First-principles data

We ran r2SCAN, intrinsic part, bands filled at 300 K on Nb$_6$PdGa in No. 200 (remark: without its moments) and found that its r²SCAN intrinsic SHC for a spin current polarized along its flow direction is 36 ħ/e S/cm and its spin Hall conductivity (r2SCAN) is -408 ħ/e S/cm.
When kesterite Ag$_2$ZnSnTe$_4$ (temperature: 900, bands: hse06) is calculated with Boltzmann transport at a constant relaxation time (r2SCAN's bands fitted to HSE06's, with spin-orbit coupling), the undoped Seebeck coefficient at 900 K is -133 μV K⁻¹.
When the (010) surface of YGa3N4 in Cm is calculated with r2SCAN meta-GGA, the surface energy per unit area is 1.06 J m⁻².
We ran HSEsol on HgIn$_4$Te$_2$Se in No. 10 and found that its ΔH$_f$ is -0.30 eV per atom.
We ran r2SCAN meta-GGA on Ca$_4$Ni$_3$In$_{16}$ in No. 123 and found that its mass per unit volume is 6.75 g/cm3, its E$_{compound}$ − E$_{competing}$ phases is 34 meV per atom, its cohesive energy of the solid is 2.99 eV per atom and its electronic DOS g(E$_F$) is 0.38 per eV per atom.
We ran r2SCAN meta-GGA on Nd5CuBi3 in P63/mcm and found that its ratio of the second-largest to the largest principal plasma energy is 0.39, its planar-surface α$_s$ is 54 %, its visible light transmittance of a film 200 nm thick is 0.00 %, its plasmonic quality factor −ε$_1$/ε$_2$ at 555 nm is 0.00, its 555 nm reflectivity is 44 % and its reflectance difference between polarizations at 555 nm is 8 points.
We ran r2SCAN meta-GGA on Fe3Ir5 in Cmmm and found that its G-modulus is 140 GPa and its Young modulus is 360 GPa.
When a Hf$_4$C$_3$N(100) slab in No. 221 is calculated with r2SCAN meta-GGA, the surface energy per unit area is 1.79 J m⁻².
We ran r2SCAN+rVV10 on Sc$_3$PbC in No. 221 and found that its ΔH$_f$ is -0.83 eV per atom.
When DyTiSbO$_6$ in No. 149 is calculated with HSE06 hybrid DFT, the HSE06 lattice thermal conductivity in the a direction at 300 K from the phonon BTE is 7.66 W/mK, the phononic thermal conductivity κ$_{ph}$ parallel to the crystallographic b axis at 300 K from the BTE at the HSE06 level is 7.66 W/mK, the BTE-predicted c-direction phonon thermal conductivity κ$_{ph}$ at 300 K in HSE06 is 6.33 W/mK, the cutoff MFP giving half of the total lattice thermal conductivity at 300 K by the BTE with the HSE06 hybrid functional is 45.1 nm, the Tr(κ$_L$)/3 of the isotope-pure crystal at 300 K from the phonon Boltzmann equation with HSE06 is 7.25 W/mK and the proportion of heat-carrying phonon scattering due to 4-phonon interactions at 300 K (Peierls-Boltzmann equation, HSE06 hybrid functional) is 4.9 %.
When rhombohedral perovskite LaAlO$_3$ is calculated with HSE06 hybrid DFT, the calculated smallest direct band-gap energy E$_g$,dir is 5.52 eV, the mass per unit volume is 6.55 g/cm3 and the E$_{compound}$ − E$_{competing}$ phases is -44 meV per atom. In the lab, it shows a band gap of 5.6 eV (perovskite) and a density of 6.51 g/cm³ (pseudocubic perovskite, single crystal, 298 K).
When a CsLaTe$_2$(0001) slab in No. 166 is calculated with r2SCAN+rVV10, the surface energy per unit area is 0.42 J m⁻².
When Hf$_2$Ti$_2$N$_3$ in No. 12 is calculated with r2SCAN meta-GGA, the incompressibility is 232 GPa.
We ran an optimally tuned hybrid with spin-orbit coupling on Cd$_3$Ti$_2$O$_7$ in No. 36 and found that its calculated band gap E$_g$ is 3.79 eV.
We ran r2SCAN+rVV10 on ScTiAs in No. 129 and found that its mass per unit volume is 5.25 g/cm3, its E$_{compound}$ − E$_{competing}$ phases is -62 meV per atom, its cohesive energy of the solid is 5.21 eV per atom and its electronic DOS g(E$_F$) is 0.78 per eV per atom.
We ran r2SCAN, with independent particles on PtAu$_7$ in No. 225 and found that its film extinction coefficient at 193 nm is 1.30, its refractive index n of the film at 193 nm is 1.76 and its absorber thickness for OD = 3 at λ = 193 nm is 82 nm.